Relaxed structures from a DFT study of Pt at the coincidence interface of Mo(110) with TiN(001)

They can include metastable forms and reference structures, such as a clean host or a free molecule. Learned potentials proposed many of the starting structures, and made any amorphous part.

A slab (Mo69N40PtTi40), relaxed in r2SCAN with the first 32 atoms held:
150
Lattice="8.1857 0 0 1.819 10.29 0 0 0 33.25" pbc="T T F"
N 4.089 0.005 12.863
N 6.086 2.062 12.922
N 3.911 8.238 12.922
N 8.182 0.005 13.041
Ti 6.168 0.064 13.035
Ti 4.034 2.011 12.991
Ti 6.02 4.098 13.034
Ti 3.977 6.202 13.034
Ti 5.963 8.289 12.991
Ti 3.829 10.236 13.035
N 2.019 2.01 13.082
Ti 8.172 2.113 13.133
N 4.009 4.092 13.115
N 8.086 4.113 13.121
Ti 1.993 4.152 13.093
Ti 8.005 6.148 13.093
N 1.911 6.187 13.121
N 5.988 6.208 13.115
Ti 1.825 8.187 13.133
N 7.979 8.29 13.082
Mo 4.084 3.924 15.32
Mo 5.913 6.376 15.32
Mo 2.296 1.404 15.428
Mo 7.701 8.896 15.428
Mo 7.676 1.217 15.636
Mo 5.024 1.285 15.592
Mo 6.889 3.854 15.612
Mo 3.108 6.446 15.612
Mo 4.973 9.015 15.592
Mo 2.321 9.083 15.636
Mo 1.295 3.851 15.683
Mo 8.702 6.449 15.683
N 2.042 0.005 6.499
N 6.136 0.005 6.498
N 4.043 2.067 6.505
N 8.138 2.067 6.509
N 1.952 4.123 6.532
N 6.045 4.124 6.524
N 3.952 6.176 6.524
N 8.045 6.177 6.532
N 1.859 8.233 6.509
N 5.954 8.233 6.505
Ti 4.089 0.005 6.669
Ti 8.182 0.005 6.69
Ti 1.997 2.068 6.702
Ti 6.091 2.07 6.685
Ti 3.998 4.125 6.712
Ti 8.091 4.125 6.714
Ti 1.906 6.175 6.714
Ti 5.999 6.176 6.712
Ti 3.906 8.231 6.685
Ti 8 8.232 6.702
Ti 2.038 0.005 8.713
N 4.089 0.005 8.676
Ti 6.14 0.005 8.713
N 8.182 0.005 8.716
N 1.997 2.065 8.735
Ti 4.042 2.066 8.722
N 6.092 2.065 8.701
Ti 8.14 2.064 8.722
Ti 1.952 4.121 8.746
Ti 6.044 4.125 8.739
N 8.091 4.122 8.747
N 1.906 6.178 8.747
Ti 3.953 6.175 8.739
Ti 8.045 6.18 8.746
Ti 1.857 8.236 8.722
N 3.906 8.235 8.701
Ti 5.955 8.234 8.722
N 8.001 8.236 8.735
N 3.998 4.122 8.751
N 6 6.178 8.751
Ti 4.089 0.005 10.83
Ti 6.102 2.06 10.843
Ti 3.895 8.24 10.843
N 2.038 0.005 10.872
N 6.14 0.005 10.871
Ti 8.182 0.005 10.861
Ti 1.989 2.057 10.88
N 4.042 2.064 10.872
N 8.141 2.062 10.904
N 1.951 4.12 10.932
Ti 3.995 4.117 10.908
N 6.047 4.125 10.903
Ti 8.098 4.114 10.885
Ti 1.9 6.187 10.885
N 3.951 6.176 10.903
Ti 6.003 6.183 10.907
N 8.047 6.18 10.932
N 1.856 8.238 10.904
N 5.956 8.236 10.872
Ti 8.008 8.243 10.879
Mo 4.088 0.009 17.675
Mo 3.174 2.605 17.732
Mo 5.879 2.585 17.712
Mo 4.998 5.153 17.712
Mo 4.117 7.721 17.715
Mo 6.82 7.701 17.724
Mo 1.365 0.049 17.779
Mo 0.458 2.556 17.786
Mo 2.301 5.146 17.773
Mo 7.695 5.159 17.774
Mo 9.538 7.749 17.79
Mo 8.63 10.257 17.782
Mo 2.285 1.294 19.974
Mo 4.992 1.3 19.976
Mo 7.707 1.3 19.986
Mo 1.352 3.869 19.985
Mo 4.103 3.865 19.978
Mo 6.814 3.87 19.976
Mo 3.181 6.438 19.968
Mo 5.896 6.441 19.978
Mo 8.635 6.451 19.979
Mo 2.289 9.01 19.984
Mo 5.003 9.01 19.971
Mo 7.706 9.021 19.969
Mo 1.358 0.021 22.204
Mo 4.097 0.021 22.228
Mo 6.827 0.006 22.198
Mo 3.162 2.586 22.19
Mo 5.895 2.571 22.23
Mo 8.626 2.587 22.223
Mo 7.706 5.139 22.204
Mo 2.273 5.162 22.192
Mo 4.988 5.15 22.213
Mo 4.103 7.746 22.208
Mo 6.827 7.74 22.203
Mo 9.545 7.724 22.206
Mo 4.997 1.294 24.395
Mo 4.078 3.825 24.412
Mo 1.341 3.881 24.419
Mo 8.639 6.427 24.439
Mo 5.934 6.467 24.388
Mo 2.276 9.019 24.401
Mo 2.293 1.289 24.452
Mo 7.714 1.316 24.456
Mo 6.789 3.887 24.492
Mo 3.193 6.452 24.453
Mo 4.993 9.036 24.475
Mo 7.698 9.037 24.457
Mo 3.093 2.764 26.529
Pt 5.029 5.186 26.542
Mo 6.814 7.632 26.476
Mo 3.961 7.749 26.519
Mo 1.275 0.035 26.572
Mo 0.596 2.585 26.554
Mo 2.241 5.164 26.557
Mo 7.779 5.15 26.558
Mo 9.504 7.767 26.569
Mo 8.837 10.187 26.565

A slab (Mo69N40PtTi40), relaxed in r2SCAN with the first 32 atoms held:
150
Lattice="8.1857 0 0 1.819 10.29 0 0 0 33.25" pbc="T T F"
N 4.089 0.005 12.863
N 6.086 2.062 12.922
N 3.911 8.238 12.922
N 8.182 0.005 13.041
Ti 6.168 0.064 13.035
Ti 4.034 2.011 12.991
Ti 6.02 4.098 13.034
Ti 3.977 6.202 13.034
Ti 5.963 8.289 12.991
Ti 3.829 10.236 13.035
N 2.019 2.01 13.082
Ti 8.172 2.113 13.133
N 4.009 4.092 13.115
N 8.086 4.113 13.121
Ti 1.993 4.152 13.093
Ti 8.005 6.148 13.093
N 1.911 6.187 13.121
N 5.988 6.208 13.115
Ti 1.825 8.187 13.133
N 7.979 8.29 13.082
Mo 4.084 3.924 15.32
Mo 5.913 6.376 15.32
Mo 2.296 1.404 15.428
Mo 7.701 8.896 15.428
Mo 7.676 1.217 15.636
Mo 5.024 1.285 15.592
Mo 6.889 3.854 15.612
Mo 3.108 6.446 15.612
Mo 4.973 9.015 15.592
Mo 2.321 9.083 15.636
Mo 1.295 3.851 15.683
Mo 8.702 6.449 15.683
N 2.042 0.005 6.499
N 6.136 0.005 6.499
N 4.044 2.067 6.505
N 8.138 2.067 6.509
N 1.952 4.123 6.532
N 6.045 4.124 6.524
N 3.952 6.176 6.524
N 8.045 6.177 6.532
N 1.859 8.233 6.51
N 5.954 8.233 6.505
Ti 4.089 0.005 6.669
Ti 8.182 0.005 6.69
Ti 1.997 2.068 6.703
Ti 6.091 2.07 6.686
Ti 3.998 4.124 6.713
Ti 8.091 4.125 6.715
Ti 1.906 6.175 6.714
Ti 5.999 6.176 6.713
Ti 3.906 8.231 6.686
Ti 8 8.232 6.703
Ti 2.038 0.005 8.713
N 4.089 0.005 8.677
Ti 6.14 0.005 8.713
N 8.182 0.005 8.716
N 1.997 2.065 8.736
Ti 4.042 2.066 8.722
N 6.092 2.065 8.701
Ti 8.14 2.064 8.722
Ti 1.953 4.121 8.747
Ti 6.044 4.125 8.74
N 8.092 4.122 8.747
N 1.906 6.178 8.747
Ti 3.953 6.175 8.739
Ti 8.045 6.179 8.746
Ti 1.857 8.236 8.722
N 3.906 8.235 8.701
Ti 5.955 8.234 8.722
N 8.001 8.235 8.735
N 3.998 4.122 8.752
N 6 6.178 8.752
Ti 4.089 0.005 10.83
Ti 6.102 2.06 10.843
Ti 3.895 8.24 10.843
N 2.038 0.005 10.872
N 6.14 0.005 10.872
Ti 8.182 0.005 10.861
Ti 1.989 2.057 10.88
N 4.042 2.064 10.872
N 8.141 2.062 10.905
N 1.951 4.12 10.932
Ti 3.995 4.117 10.909
N 6.047 4.125 10.903
Ti 8.098 4.114 10.885
Ti 1.9 6.187 10.885
N 3.951 6.176 10.903
Ti 6.003 6.183 10.908
N 8.047 6.18 10.932
N 1.856 8.238 10.905
N 5.956 8.236 10.872
Ti 8.008 8.243 10.879
Mo 4.088 0.008 17.677
Mo 3.176 2.606 17.731
Mo 5.88 2.583 17.711
Mo 5.001 5.152 17.713
Mo 4.119 7.719 17.713
Mo 6.822 7.699 17.727
Mo 1.364 0.047 17.778
Mo 0.46 2.554 17.788
Mo 2.303 5.144 17.771
Mo 7.697 5.157 17.77
Mo 9.538 7.75 17.786
Mo 8.63 10.26 17.779
Mo 2.291 1.293 19.975
Mo 4.993 1.298 19.978
Mo 7.709 1.298 19.986
Mo 1.355 3.867 19.986
Mo 4.106 3.858 19.975
Mo 6.819 3.87 19.983
Mo 3.183 6.437 19.968
Mo 5.903 6.438 19.971
Mo 8.639 6.442 19.98
Mo 2.294 9.009 19.977
Mo 5.002 9.011 19.967
Mo 7.71 9.018 19.969
Mo 1.364 0.013 22.201
Mo 4.101 0.019 22.218
Mo 6.831 0.009 22.195
Mo 0.456 2.578 22.22
Mo 3.166 2.591 22.21
Mo 5.893 2.564 22.221
Mo 2.278 5.147 22.192
Mo 4.994 5.146 22.203
Mo 7.707 5.135 22.221
Mo 4.111 7.726 22.208
Mo 6.818 7.732 22.198
Mo 9.55 7.731 22.186
Mo 2.283 1.28 24.438
Mo 4.998 1.287 24.415
Mo 6.77 3.806 24.441
Mo 1.331 3.892 24.432
Mo 4.11 3.854 24.45
Mo 3.183 6.429 24.427
Mo 8.671 6.504 24.358
Mo 2.294 9.01 24.407
Mo 7.703 1.301 24.459
Mo 5.937 6.429 24.458
Mo 5.009 9.009 24.452
Mo 7.699 9.038 24.452
Pt 7.818 5.191 26.486
Mo 4.074 7.65 26.526
Mo 9.513 7.724 26.529
Mo 6.771 7.785 26.494
Mo 1.262 0.006 26.568
Mo 0.58 2.529 26.585
Mo 2.981 2.688 26.584
Mo 2.391 5.072 26.613
Mo 4.958 5.258 26.561
Mo 8.834 10.129 26.585

A slab (Mo70N40PtTi40), relaxed in r2SCAN with the first 32 atoms held:
151
Lattice="8.1857 0 0 1.819 10.29 0 0 0 33.25" pbc="T T F"
N 4.089 0.005 12.863
N 6.086 2.062 12.922
N 3.911 8.238 12.922
N 8.182 0.005 13.041
Ti 6.168 0.064 13.035
Ti 4.034 2.011 12.991
Ti 6.02 4.098 13.034
Ti 3.977 6.202 13.034
Ti 5.963 8.289 12.991
Ti 3.829 10.236 13.035
N 2.019 2.01 13.082
Ti 8.172 2.113 13.133
N 4.009 4.092 13.115
N 8.086 4.113 13.121
Ti 1.993 4.152 13.093
Ti 8.005 6.148 13.093
N 1.911 6.187 13.121
N 5.988 6.208 13.115
Ti 1.825 8.187 13.133
N 7.979 8.29 13.082
Mo 4.084 3.924 15.32
Mo 5.913 6.376 15.32
Mo 2.296 1.404 15.428
Mo 7.701 8.896 15.428
Mo 7.676 1.217 15.636
Mo 5.024 1.285 15.592
Mo 6.889 3.854 15.612
Mo 3.108 6.446 15.612
Mo 4.973 9.015 15.592
Mo 2.321 9.083 15.636
Mo 1.295 3.851 15.683
Mo 8.702 6.449 15.683
Pt 2.01 2.137 3.893
Ti 1.998 2.074 6.066
N 6.135 0.013 6.505
N 6.045 4.116 6.527
N 3.948 6.173 6.527
N 8.048 6.177 6.534
N 1.862 8.239 6.515
N 5.949 8.235 6.51
N 2.042 0.014 6.554
N 4.035 2.066 6.575
N 8.146 2.066 6.576
N 1.952 4.115 6.599
Ti 0.004 0.017 6.677
Ti 4.079 0.018 6.661
Ti 6.09 2.07 6.677
Ti 3.989 4.115 6.695
Ti 8.1 4.114 6.701
Ti 1.904 6.184 6.705
Ti 6.001 6.171 6.701
Ti 3.907 8.222 6.678
Ti 7.997 8.238 6.693
Ti 2.037 0.044 8.711
N 4.088 0.008 8.672
Ti 6.137 0.018 8.706
N 8.18 0.009 8.708
Ti 3.998 2.067 8.726
N 6.09 2.066 8.687
Ti 8.181 2.063 8.725
Ti 1.954 4.088 8.744
N 3.998 4.12 8.741
Ti 6.045 4.114 8.729
N 8.092 4.121 8.736
N 1.906 6.171 8.737
Ti 3.948 6.173 8.73
N 5.999 6.176 8.741
Ti 8.05 6.178 8.736
Ti 1.862 8.242 8.714
N 3.904 8.245 8.692
Ti 5.95 8.238 8.714
N 8 8.239 8.726
N 1.996 2.066 8.789
Ti 4.085 0.009 10.821
Ti 8.183 0.008 10.849
Ti 6.101 2.059 10.84
Ti 3.894 8.239 10.841
N 2.035 0.008 10.877
N 6.139 0.006 10.87
N 4.038 2.066 10.877
N 8.14 2.062 10.911
N 1.951 4.119 10.939
Ti 3.994 4.117 10.893
N 6.046 4.125 10.901
Ti 8.097 4.111 10.867
Ti 1.899 6.189 10.875
N 3.951 6.176 10.901
Ti 6.003 6.18 10.897
N 8.047 6.181 10.928
N 1.856 8.238 10.902
N 5.955 8.236 10.869
Ti 8.007 8.248 10.87
Ti 1.986 2.061 10.952
Mo 4.089 0.005 17.677
Mo 3.177 2.599 17.727
Mo 5.879 2.578 17.711
Mo 4.998 5.149 17.709
Mo 4.118 7.72 17.711
Mo 6.82 7.7 17.727
Mo 1.367 0.044 17.779
Mo 0.461 2.551 17.788
Mo 2.303 5.143 17.767
Mo 7.694 5.156 17.767
Mo 9.537 7.749 17.789
Mo 8.631 10.256 17.778
Mo 2.294 1.281 19.977
Mo 4.994 1.294 19.978
Mo 7.707 1.29 19.986
Mo 1.357 3.856 19.975
Mo 4.102 3.859 19.971
Mo 6.817 3.865 19.972
Mo 3.18 6.435 19.972
Mo 5.896 6.44 19.971
Mo 8.64 6.443 19.975
Mo 2.29 9.01 19.986
Mo 5.003 9.005 19.979
Mo 7.703 9.019 19.977
Mo 1.355 0.01 22.209
Mo 6.823 -0.001 22.209
Mo 0.462 2.577 22.198
Mo 3.175 2.584 22.21
Mo 5.883 2.556 22.21
Mo 4.999 5.15 22.195
Mo 7.719 5.138 22.184
Mo 2.278 5.161 22.184
Mo 4.114 7.744 22.21
Mo 6.822 7.715 22.21
Mo 9.535 7.722 22.199
Mo 4.089 0.005 22.25
Mo 2.282 1.272 24.448
Mo 7.692 1.313 24.428
Mo 1.339 3.866 24.418
Mo 4.106 3.856 24.437
Mo 6.825 3.875 24.382
Mo 3.172 6.424 24.383
Mo 5.892 6.444 24.436
Mo 8.658 6.433 24.418
Mo 2.305 8.986 24.428
Mo 7.715 9.028 24.448
Mo 4.991 1.313 24.473
Mo 5.006 8.987 24.472
Mo 3.042 2.576 26.509
Mo 8.609 2.614 26.515
Mo 1.387 7.685 26.515
Mo 6.954 7.722 26.51
Mo 1.164 0.109 26.578
Mo 2.331 5.088 26.559
Mo 7.664 5.21 26.559
Mo 8.83 10.192 26.577
Mo 5.408 4.013 26.749
Mo 4.589 6.282 26.749

A slab (Mo70N40PtTi40), relaxed in r2SCAN with the first 32 atoms held:
151
Lattice="8.1857 0 0 1.819 10.29 0 0 0 33.25" pbc="T T F"
N 4.089 0.005 12.863
N 6.086 2.062 12.922
N 3.911 8.238 12.922
N 8.182 0.005 13.041
Ti 6.168 0.064 13.035
Ti 4.034 2.011 12.991
Ti 6.02 4.098 13.034
Ti 3.977 6.202 13.034
Ti 5.963 8.289 12.991
Ti 3.829 10.236 13.035
N 2.019 2.01 13.082
Ti 8.172 2.113 13.133
N 4.009 4.092 13.115
N 8.086 4.113 13.121
Ti 1.993 4.152 13.093
Ti 8.005 6.148 13.093
N 1.911 6.187 13.121
N 5.988 6.208 13.115
Ti 1.825 8.187 13.133
N 7.979 8.29 13.082
Mo 4.084 3.924 15.32
Mo 5.913 6.376 15.32
Mo 2.296 1.404 15.428
Mo 7.701 8.896 15.428
Mo 7.676 1.217 15.636
Mo 5.024 1.285 15.592
Mo 6.889 3.854 15.612
Mo 3.108 6.446 15.612
Mo 4.973 9.015 15.592
Mo 2.321 9.083 15.636
Mo 1.295 3.851 15.683
Mo 8.702 6.449 15.683
Pt 5.091 1.053 4.323
Ti 4.12 0.036 6.374
Ti 6.059 2.039 6.387
N 2.06 0.015 6.498
N 8.119 2.057 6.509
N 1.945 4.122 6.536
N 6.034 4.113 6.517
N 3.954 6.184 6.529
N 8.043 6.168 6.536
N 1.866 8.233 6.515
N 5.965 8.245 6.5
Ti 0.003 0.003 6.695
Ti 1.99 2.069 6.708
N 4.003 2.106 6.673
Ti 3.99 4.131 6.713
Ti 8.081 4.113 6.698
Ti 1.906 6.175 6.707
Ti 5.999 6.174 6.711
Ti 3.916 8.243 6.67
Ti 8.009 8.226 6.704
N 7.994 10.254 6.662
N 4.092 0.006 8.643
N 0.001 0.005 8.712
Ti 2.066 0.01 8.713
Ti 6.121 0.024 8.725
Ti 4.061 2.045 8.736
N 1.993 2.065 8.731
N 6.089 2.064 8.666
Ti 8.113 2.058 8.721
Ti 1.95 4.116 8.743
N 3.995 4.12 8.748
Ti 6.041 4.101 8.73
N 8.087 4.116 8.733
N 1.906 6.178 8.738
Ti 3.96 6.183 8.733
N 6 6.178 8.742
Ti 8.038 6.174 8.741
Ti 1.86 8.242 8.72
N 3.91 8.242 8.689
N 8.004 8.237 8.732
Ti 5.958 8.258 8.713
Ti 3.895 8.242 10.835
N 2.042 0.004 10.871
Ti 4.09 0.007 10.85
N 6.14 0.006 10.882
Ti 8.184 0.008 10.852
Ti 1.986 2.053 10.866
N 4.044 2.062 10.882
Ti 6.103 2.056 10.87
N 8.138 2.063 10.906
N 1.95 4.12 10.931
Ti 3.995 4.117 10.903
N 6.046 4.122 10.9
Ti 8.097 4.112 10.872
Ti 1.9 6.186 10.875
N 3.951 6.176 10.9
Ti 6.003 6.183 10.883
N 8.046 6.178 10.928
N 1.857 8.238 10.904
N 5.957 8.238 10.87
Ti 8.009 8.244 10.877
Mo 4.089 0.005 17.676
Mo 3.177 2.6 17.727
Mo 5.879 2.579 17.712
Mo 4.998 5.15 17.71
Mo 4.118 7.721 17.71
Mo 6.821 7.7 17.727
Mo 1.367 0.045 17.778
Mo 0.459 2.551 17.788
Mo 2.304 5.143 17.767
Mo 7.693 5.156 17.767
Mo 9.537 7.749 17.789
Mo 8.63 10.255 17.778
Mo 2.294 1.281 19.976
Mo 4.994 1.294 19.978
Mo 7.707 1.29 19.986
Mo 1.357 3.857 19.975
Mo 4.102 3.86 19.971
Mo 6.817 3.865 19.973
Mo 3.18 6.435 19.973
Mo 5.895 6.441 19.971
Mo 8.64 6.444 19.975
Mo 2.29 9.01 19.986
Mo 5.003 9.006 19.978
Mo 7.703 9.019 19.977
Mo 1.355 0.01 22.209
Mo 6.823 0 22.209
Mo 0.462 2.577 22.198
Mo 3.175 2.584 22.21
Mo 5.884 2.556 22.21
Mo 7.719 5.139 22.184
Mo 2.278 5.162 22.183
Mo 4.999 5.15 22.195
Mo 4.114 7.744 22.211
Mo 6.822 7.716 22.21
Mo 9.536 7.723 22.199
Mo 4.089 0.005 22.25
Mo 2.282 1.272 24.447
Mo 7.692 1.314 24.428
Mo 1.339 3.867 24.418
Mo 4.106 3.856 24.435
Mo 6.825 3.876 24.382
Mo 3.173 6.425 24.383
Mo 5.891 6.444 24.438
Mo 8.658 6.434 24.418
Mo 2.305 8.987 24.428
Mo 7.715 9.028 24.448
Mo 4.991 1.313 24.472
Mo 5.006 8.987 24.473
Mo 3.045 2.576 26.508
Mo 8.61 2.616 26.515
Mo 1.388 7.686 26.515
Mo 6.956 7.723 26.511
Mo 1.165 0.11 26.578
Mo 2.334 5.089 26.559
Mo 7.666 5.211 26.56
Mo 8.831 10.193 26.577
Mo 5.407 4.02 26.749
Mo 4.588 6.289 26.75

A slab (Mo70N40PtTi40), relaxed in r2SCAN with the first 32 atoms held:
151
Lattice="8.1857 0 0 1.819 10.29 0 0 0 33.25" pbc="T T F"
N 4.089 0.005 12.863
N 6.086 2.062 12.922
N 3.911 8.238 12.922
N 8.182 0.005 13.041
Ti 6.168 0.064 13.035
Ti 4.034 2.011 12.991
Ti 6.02 4.098 13.034
Ti 3.977 6.202 13.034
Ti 5.963 8.289 12.991
Ti 3.829 10.236 13.035
N 2.019 2.01 13.082
Ti 8.172 2.113 13.133
N 4.009 4.092 13.115
N 8.086 4.113 13.121
Ti 1.993 4.152 13.093
Ti 8.005 6.148 13.093
N 1.911 6.187 13.121
N 5.988 6.208 13.115
Ti 1.825 8.187 13.133
N 7.979 8.29 13.082
Mo 4.084 3.924 15.32
Mo 5.913 6.376 15.32
Mo 2.296 1.404 15.428
Mo 7.701 8.896 15.428
Mo 7.676 1.217 15.636
Mo 5.024 1.285 15.592
Mo 6.889 3.854 15.612
Mo 3.108 6.446 15.612
Mo 4.973 9.015 15.592
Mo 2.321 9.083 15.636
Mo 1.295 3.851 15.683
Mo 8.702 6.449 15.683
Pt 4.096 0.007 3.902
Ti 4.089 0.005 6.078
N 8.138 2.059 6.514
N 1.955 4.122 6.534
N 6.042 4.12 6.528
N 3.955 6.18 6.528
N 8.042 6.178 6.534
N 1.859 8.241 6.514
N 2.045 0.007 6.562
N 6.134 0.003 6.563
N 4.043 2.065 6.565
N 5.954 8.235 6.565
Ti 8.182 0.005 6.677
Ti 2.006 2.056 6.687
Ti 6.083 2.059 6.669
Ti 3.997 4.133 6.702
Ti 8.094 4.121 6.703
Ti 1.904 6.179 6.703
Ti 6 6.167 6.702
Ti 3.914 8.241 6.669
Ti 7.991 8.244 6.687
Ti 2.081 0.003 8.712
N 4.089 0.005 8.716
Ti 6.097 0.007 8.712
N 8.182 0.005 8.697
Ti 4.045 2.028 8.717
N 1.997 2.063 8.723
N 6.094 2.062 8.693
Ti 8.14 2.053 8.713
Ti 1.958 4.119 8.736
N 3.999 4.114 8.74
Ti 6.039 4.118 8.73
N 8.092 4.119 8.737
N 1.906 6.181 8.737
Ti 3.958 6.182 8.73
N 5.998 6.186 8.74
Ti 8.039 6.181 8.736
Ti 1.857 8.247 8.713
N 3.904 8.238 8.693
N 8 8.237 8.723
Ti 5.953 8.272 8.717
Ti 6.102 2.058 10.835
Ti 3.895 8.242 10.835
N 2.039 0.004 10.874
Ti 4.089 0.005 10.867
N 6.139 0.006 10.875
Ti 8.182 0.005 10.862
Ti 1.989 2.053 10.865
N 4.042 2.062 10.875
N 8.142 2.062 10.902
N 1.951 4.12 10.927
Ti 3.994 4.118 10.901
N 6.047 4.125 10.9
Ti 8.098 4.111 10.874
Ti 1.899 6.189 10.873
N 3.951 6.175 10.9
Ti 6.003 6.182 10.901
N 8.046 6.18 10.927
N 1.856 8.238 10.902
N 5.955 8.238 10.875
Ti 8.008 8.247 10.865
Mo 4.09 0.003 17.676
Mo 3.177 2.598 17.727
Mo 5.879 2.577 17.711
Mo 4.999 5.148 17.71
Mo 4.119 7.719 17.711
Mo 6.821 7.698 17.727
Mo 1.367 0.043 17.778
Mo 0.46 2.549 17.788
Mo 2.304 5.141 17.767
Mo 7.694 5.155 17.767
Mo 9.539 7.747 17.788
Mo 8.631 10.253 17.778
Mo 2.296 1.277 19.977
Mo 4.996 1.29 19.978
Mo 7.708 1.286 19.986
Mo 1.358 3.853 19.975
Mo 4.103 3.855 19.971
Mo 6.819 3.861 19.973
Mo 3.181 6.431 19.973
Mo 5.897 6.437 19.971
Mo 8.642 6.439 19.975
Mo 2.292 9.006 19.986
Mo 5.004 9.002 19.978
Mo 7.704 9.015 19.977
Mo 1.357 0.005 22.209
Mo 4.091 0 22.25
Mo 0.464 2.572 22.198
Mo 3.177 2.579 22.21
Mo 5.885 2.551 22.21
Mo 5 5.145 22.194
Mo 7.721 5.133 22.183
Mo 2.28 5.156 22.183
Mo 4.115 7.739 22.21
Mo 6.824 7.71 22.209
Mo 9.537 7.717 22.198
Mo 8.644 10.284 22.209
Mo 2.285 1.265 24.447
Mo 7.694 1.307 24.428
Mo 4.107 3.85 24.436
Mo 1.341 3.86 24.418
Mo 6.827 3.869 24.383
Mo 3.175 6.418 24.383
Mo 5.894 6.438 24.436
Mo 8.66 6.427 24.418
Mo 2.307 8.98 24.428
Mo 7.716 9.022 24.448
Mo 4.994 1.306 24.472
Mo 5.008 8.981 24.472
Mo 3.046 2.57 26.509
Mo 8.611 2.608 26.514
Mo 1.39 7.677 26.514
Mo 6.956 7.714 26.508
Mo 1.167 0.1 26.576
Mo 2.335 5.081 26.559
Mo 7.667 5.202 26.559
Mo 8.834 10.184 26.577
Mo 5.411 4.006 26.749
Mo 4.592 6.275 26.749
